Simulation summary

Task: estimate the r2SCAN meta-GGA result for TbCoSi in P4/nmm (remark: metallic, and in good metals electrons carry most of the heat).
Answer: ratio of bulk modulus to shear modulus 1.63, longitudinal sound velocity 4.70 km/s, shear wave velocity 2.73 km/s, average sound velocity 3.03 km/s, Debye temperature θ_D 347 K and minimum lattice thermal conductivity κ_min 0.84 W m⁻¹ K⁻¹

Task: estimate the r2SCAN+rVV10 result for TaSnS4 in C2/m.
Answer: imaginary part of the interband dielectric function at 3 eV 6.5 and imaginary part of the interband dielectric function at 5 eV 5.9